Calculated properties

Calculations on adsorbed SiH<sub>3</sub>SiH<sub>2</sub>SiH<sub>2</sub> on NiSi(111) (mixed Ni/Si termination, CO precoverage 8.6 nm⁻²) (simulation cell of 1.16 nm² in the surface plane) with rev-vdW-DF2 (remark: this method missed its lab check on clean surfaces; the surface itself rearranges; the layer rearranges into a higher form than its reference, and a lower one may exist) yield a formation energy with SiH<sub>4</sub>(g) and H<sub>2</sub>(g) as reference states of -0.42 eV and a change in adsorption energy relative to the clean surface (positive = weaker binding) of 0.63 eV.

Calculations on the gas-phase ligand exchange SiH2I2 + SiF4 → SiHFI2 + SiHF3 with PBE0-D3(BJ)//ωB97X-D3(BJ) (remark: not checked against measurements) yield an enthalpy barrier at 298 K with respect to the free reactants on the singlet potential energy surface of 163.9 kJ/mol.

Calculations on a C atom (in C3H8AlO2; bonded to 3 H and C; one of 2 alike) of the adsorbed product of the step O-AlMe(OiPr)* + H2O → O-Al(OH)(OiPr)* + CH4 (earlier: AlMe2(OiPr) monomer binds at O-H and loses Me as CH4) on hydroxylated hexagonal La<sub>2</sub>O<sub>3</sub>(0001) surface at a coverage of 10.0 OH nm⁻² (adsorbed at a surface density of 0.83 × 10¹⁴ per cm²) with HSE06 ΔSCF on r2SCAN+rVV10 geometries (remark: its lab check passed, but had no case like this; one of several forms of this termination; the surface is metastable, as it has a lower form; the product may have lower forms; a little less sure, as it converged slowly) yield a C 1s BE (vs. E<sub>vac</sub> of the adsorbate-free surface, one-point calibration to experiment) of 288.82 eV.

Calculations on Ir on Cd's site in zinc-blende CdS [F-43m] with HSE06 yield a zero-phonon line energy E<sub>ZPL</sub> for capture of an electron by the defect with charge +1 of 1.12 eV, a structural relaxation energy after a defect of charge +1 captures an electron of 0.45 eV, a mean phonon energy of the q → q − 1 electron-capture transition with q = +1 of 34 meV, a Huang–Rhys factor (lower bound) for electron capture in the +1 charge state of 13.1, a classical activation energy for non-radiative electron capture by a centre of charge +1 of 0.25 eV and a vertical emission energy for radiative electron capture by the +1 state of 0.67 eV.

With r2SCAN on r2SCAN+rVV10 geometries, we obtain for an N atom (in C9H17N2Zr; bonded to 2 C and Zr, and to Zn of the surface; one of 2 alike) of the adsorbed product of the step ZrCp(NMe2)3 → Zr(C5H5)(NMe2)2* + NMe2* on bare (10-10) facet of hexagonal wurtzite ZnO (adsorbed at a surface density of 0.75 × 10¹⁴ per cm²) (remark: the product may have lower forms) a ground-state Bader charge of N of -1.26 e, a q<sub>Bader</sub>(N) with the core hole (hole charge included) of -1.20 e and a Bader electrons gained by the adsorbate upon core-hole creation (overestimates the charge transfer) of 0.28.

With RPBE on r2SCAN+rVV10 geometries, we obtain for the short-circuited W(110)/Pca2_1-Hf<sub>0.5</sub>Zr<sub>0.5</sub>O<sub>2</sub>(001)/W(110) heterostructure (8 cation planes thick, ordered alloy, bcc W strained to fit the film, single domain, polarization counted from cubic fluorite, with Si in place of all the outermost cations at its top interface, polarized away from the top interface) (remark: not checked against measurements; an interface reacted) an out-of-plane electric field E<sub>film</sub> (negative if opposed to the polarization P) of 0.9 MV/cm.

Calculations on a Ga atom (bonded to 4 O; 3.18 Å from the defect) at an O vacancy (charge 0; the missing O was bonded to 1 In and 2 Ga; nearest metals In at 1.2 Å, Ga at 1.6 Å, Ga at 3.2 Å, Ga at 3.3 Å and Ga at 3.4 Å) in amorphous phase of In-Ga-Zn-O with 1:4:1 cation stoichiometry with LAK on r2SCAN geometries (remark: such values missed their lab check; a learned potential made the glass; includes a lasting rearrangement of the glass) yield a NQCC C_Q for Ga-71 of -17.5 MHz.

Calculations on an O atom (bonded to 1 In, 2 Ga and 1 Zn; 2.97 Å from the defect) at an O vacancy holding two H (charge 0; as two H on metals; the missing O was bonded to 1 In, 1 Ga and 1 Zn; nearest metals Ga at 1.7 Å, Zn at 2.1 Å, In at 2.2 Å, Zn at 3.4 Å and Ga at 3.5 Å) in amorphous phase of In-Ga-Zn-O with 2:1:2 cation stoichiometry with r2SCAN (remark: such values missed their lab check; a learned potential made the glass) yield a ¹⁷O C_Q of -2.44 MHz and an EFG asymmetry parameter η of 0.70.

Calculations on an O atom (neighbours Zn at 2.05 Å (which has 4 O), In at 2.15 Å (6 O), In at 2.17 Å (6 O), In at 2.20 Å (3 O); 3.39 Å from the defect) at an O vacancy (charge 0; the missing O was bonded to 1 In and 2 Ga; nearest metals In at 1.5 Å, Ga at 1.7 Å, Ga at 2.8 Å, Zn at 3.2 Å and Zn at 3.3 Å) in amorphous phase of In-Ga-Zn-O with 2:1:1 cation stoichiometry (1 eV broadening applied, energy calibrant: measured ZnO peak) with r2SCAN with half a core hole (remark: not checked against measurements; a learned potential made the glass) yield an oxygen K-edge photoabsorption cross section at peak 1 of 4 of 1.00 Mb, a maximum cross-section σ<sub>max</sub> of O K-edge absorption peak 2 of 4 of 1.02 Mb, a σ<sub>abs</sub> at the 3rd of 4 O K-edge peaks of 0.78 Mb and a maximum cross-section of the 4th of 4 peaks in the O K-edge absorption spectrum of 0.39 Mb.

With r2SCAN+rVV10, we obtain for the reaction O-W(NtBu)2(NMe2)* + H2O → O-W(NtBu)(NHtBu)(NMe2)(OH)* (addition across a double bond; following O-H* + W(NtBu)2(NMe2)2 → O-W(NtBu)2(NMe2)* + HNMe2; the grafted W is bonded to one O of the surface) on hydroxylated α-cristobalite SiO<sub>2</sub>(101) (single silanols, 4.9 OH/nm²) (periodic cell with a 1.63 nm² cross section) an E<sub>HOMO</sub> − E<sub>vac</sub> of the slab before the reaction step of -5.58 eV, an E<sub>LUMO</sub> − E<sub>vac</sub> of the slab before reaction of -1.39 eV and a change in outward electric dipole moment per cell on forming the activated complex from the unreacted surface of 0.11 e Å.

With r2SCAN on HSE06 geometries, we obtain for a hydrogen–tantalum defect pair (H<sub>i</sub>–Ta<sub>Zr</sub>) in m-ZrO<sub>2</sub> (charge +1, spin 1/2, about C1 symmetry, nucleus: Zr with 7 O at 2.05 to 2.26 Å, 3.54 Å from the atom with the most spin) (remark: this charge is never the stable one) an atomic spin population (Voronoi partitioning) of 0.009 electrons.

Calculations on Os on Al's site in wurtzite AlN [P63mc] (charge +2, spin 1/2, about Cs symmetry, nucleus: N with 1 Os at 1.94 Å and 3 Al at 1.94 to 1.95 Å, 1.94 Å from the atom with the most spin) with r2SCAN on HSE06 geometries yield an atomic spin population (Voronoi partitioning) of 0.021 electrons.

With PBEsol on HSE06 geometries, we obtain for beryllium at the gallium position in β-Ga<sub>2</sub>O<sub>3</sub> (charge +1, spin 1, on the Ga site with 4 O at a mean 1.84 Å, about C1 symmetry, nucleus: Ga with 4 O at 1.81 to 1.93 Å, 3.37 Å from the atom with the most spin) (remark: a lower, rearranged state exists; the isotropic part lacks core polarization) a ⁶⁹Ga isotropic hyperfine coupling of -29.3 MHz and a ⁶⁹Ga anisotropic hyperfine parameter b (A∥ = a + 2b) of -0.47 MHz.

Calculations on the aqueous half-reaction [WOF4(OH)]⁻ + e⁻ ⇌ [WOF4(OH)]²⁻ with LC-ωPBE-D3(BJ)/SMD//B3LYP-D4 with no outer waters and a literature proton hydration energy (remark: the same calculation in ωB97M-V/SMD missed its lab check; the method's mean absolute error on like measurements is 0.44 V) yield an E⁰ vs. standard hydrogen electrode of -0.58 V.

Calculations on the Mo(CO)6 + chlorinated monoclinic HfO2(-111) system with 2.3 terminal and 6.9 bridging Cl per nm² (non-dissociative adsorption, θ = 0.76 nm⁻²) with RPA@PBEsol//r2SCAN+rVV10 (remark: not checked against measurements) yield an E<sub>ad</sub> (negative values indicate attraction to the surface) of -0.42 eV.

With HSE06, we obtain for boron at the nitrogen position in wurtzite GaN [P6<sub>3</sub>mc, #186] (-1 charge state with 1 unpaired e⁻) (remark: from a small supercell, whose images affect the defect strongly) a shortest B–Ga distance around B (×2) of 1.98 angstrom, a harmonic boron–gallium stretch constant for the 2 closest gallium atoms of 10.2 eV/Å², a B–Ga distance (3rd nearest Ga atom) of 1.98 angstrom, a spring constant for stretching between boron and the 3rd closest gallium atom of 11.3 eV/Å², a separation between boron and its 4th closest neighboring gallium atom of 2.01 angstrom and a k<sub>stretch</sub>(B–Ga) for the 4th nearest Ga of 7.9 eV/Å².